Simulation summary

* amorphous In-Zn oxide (In:Zn = 5:1), O atom (bonded to 4 In; 2.75 Å from the defect) at an O vacancy (charge +2; the missing O was bonded to 2 In and 1 Zn; nearest metals Zn at 2.3 Å, In at 2.5 Å, In at 2.9 Å, Zn at 3.2 Å and In at 3.2 Å): r²SCAN (remark: such values missed their lab check; a learned potential made the glass) electric quadrupole coupling constant C_Q of the O-17 nucleus 3.55 MHz, EFG tensor asymmetry 0.89
* wurtzite gallium nitride, cadmium substitutional on gallium complexed with a native gallium interstitial, charge +1, spin 1/2, about Cs symmetry, nucleus: Ga with 3 N at 1.93 to 2.02 Å, 1 Cd at 2.43 Å and 5 Ga at 2.46 to 2.60 Å, part of the defect and with the most spin: DD-PBE0 on HSE06 geometries (remark: this charge is never the stable one) ⁶⁹Ga quadrupole coupling constant -20.5 MHz, Voronoi spin population of the atom 0.317 electrons
* tetragonal HfSiO$_{4}$ (hafnium silicate) in I4$_{1}$/amd, no. 141, antisite silicon on the hafnium sublattice complexed with an oxygen vacancy, charge state -2: r²SCAN net Bader charge of one oxygen atom located 2.7 Å from the centre of the defect -1.48 e, net Bader charge of one hafnium atom located 2.9 Å from the centre of the defect 2.61 e, net Bader charge of one oxygen atom located 2.9 Å from the centre of the defect -1.56 e, net Bader charge of one silicon atom located 3.0 Å from the centre of the defect 3.19 e, net Bader charge of one oxygen atom located 3.0 Å from the centre of the defect -1.58 e, net Bader charge of one silicon atom located 3.2 Å from the centre of the defect 3.19 e
* RuCp2 adsorbed on Ru(0001): r²SCAN+rVV10//rev-vdW-DF2 (remark: the same calculation in rev-vdW-DF2 missed its lab check on binding energies) harmonic free energy of adsorption at 10 Pa and 300 °C -0.03 eV
* orthorhombic ZrO$_{2}$ (zirconium dioxide) in Pca2$_{1}$, no. 29, polar orthorhombic phase (b < c < a), resolved shear on (110) in [001], other stresses zero: r²SCAN length of the most stretched Zr–O bond at 0% shear strain 2.267 Å, length of the most stretched Zr–O bond at 1.4% shear strain 2.285 Å, length of the most stretched Zr–O bond at 3.5% shear strain 2.319 Å, length of the most stretched Zr–O bond at 5.2% shear strain 2.357 Å, length of the most stretched Zr–O bond at 6.1% shear strain 2.382 Å, length of the most stretched Zr–O bond at 7% shear strain 2.412 Å
* SiH$_{3}$SiH$_{2}$ adsorbed on Ir(111) already carrying 7.8 Cl adatoms per square nanometre, slab cell with a surface area of 1.03 nm²: r²SCAN+rVV10//rev-vdW-DF2 (remark: the same calculation in rev-vdW-DF2 missed its lab check on clean surfaces; a bond is so stretched that an adsorbate may be little more than its pieces; the search may have missed a lower arrangement of the layer) energy of formation from SiH$_{4}$(g) and H$_{2}$(g) -2.59 eV
* gas-phase abstraction reaction of Si(CH$_{3}$)$_{4}$ with NH$_{2}$ to give Si(CH$_{2}$)(CH$_{3}$)$_{3}$ and NH$_{3}$: transition-state theory with Eckart tunneling on ωB97M-V//ωB97X-D3(BJ) common logarithm of the high-pressure limiting rate coefficient in cm³ molecule⁻¹ s⁻¹ at 100 °C -16.3, common logarithm of the high-pressure limiting rate coefficient in cm³ molecule⁻¹ s⁻¹ at 200 °C -15.7, common logarithm of the high-pressure limiting rate coefficient in cm³ molecule⁻¹ s⁻¹ at 300 °C -15.1, common logarithm of the high-pressure limiting rate coefficient in cm³ molecule⁻¹ s⁻¹ at 400 °C -14.7
* interstitially dissolved B in the subsurface region of TiSi(210) terminated by Si and Ti, axes b < c < a, 1.0 B atoms/nm², most stable site up to 2.15 Å deep: BEEF-vdW on rescaled rev-vdW-DF2 geometries (remark: the same calculation in rev-vdW-DF2 missed its lab check on pure metals; run without spin, though it may be magnetic; a host atom moved far off its site) formation energy of absorbed B from gas-phase BH$_{3}$ with 3/2 H$_{2}$(g) as by-product (negative means exothermic) -0.88 eV, ΔE relative to on-surface B -1.58 eV
* the reaction BH2I* → BHI* + H* on Mo(111): RPBE//rev-vdW-DF2 (remark: the path may rise further; only an estimate, as no saddle converged; a reactant or product has no intact minimum; further bonds break past the saddle) activation energy (E$_{a}$) relative to the adsorbed reactant state 0.02 eV
* amorphous SnO$_{2}$ network, reaction Sn-O + H2 → Sn-H + H-O of one molecule with one Sn-O bond, molecule still intact beside one typical 2.03 Å bond, original first shell of the target Sn: 6 O, of the leaving O: 3 Sn at 107° and 127° to the bond: r²SCAN+rVV10 (remark: a learned potential made the glass) Sn–O distance for the scissile bond (attacked to departing atom) 2.04 Å, Sn···H separation of the attacked centre and the guest molecule's attacking atom 2.93 Å, H–H separation between the attacking and transferring atoms of the molecule 0.76 Å, O(leaving)–H(transferred) distance 2.62 Å
* c-silicon, substitutional aluminum impurity complexed with a substitutional antimony impurity, most stable geometry for each charge state: HSE relaxation volume ΔV$_{rel}$ of the 0 charge state 16.2 Å3, formation energy sensitivity to equibiaxial tensile strain in the (001) plane for the defect with charge 0, ∂E$_{form}$/∂ε -125 meV/%, strain sensitivity of the defect formation energy under [110] uniaxial tensile stress, signed minimum over orientations (q = 0) -62 meV/%, strain derivative of the defect formation energy for uniaxial stress along [110] (tensile strain positive), charge state 0, maximum over defect orientations -55 meV/%
* hydroxylated HfO$_{2}$ (monoclinic) ($\bar{1}$11), 2.3 terminal + 2.3 bridging OH/nm^2, reaction O-H* + SiPh(OMe)3 → O-SiPh(OMe)2* + MeOH (first ligand exchange), in-plane supercell area 1.31 nm²: HSE06-D3(BJ)//r²SCAN+rVV10 (remark: r2SCAN+rVV10 missed its lab check on barriers; a higher saddle may lie on the way; the saddle covers only a later part of the step; the saddle covers only part of the step) reverse activation energy from the adsorbed products 1.62 eV